Computed values

At the DFT-HSE06 level, Ga₂V₂O₇ (No. 12) shows a calculated band gap of 1.0 eV. According to DFT (LDA), the (100) surface of Pd3Se2 (Cmcm) (7.1 Å film) has a calculated band gap of 0.0 eV.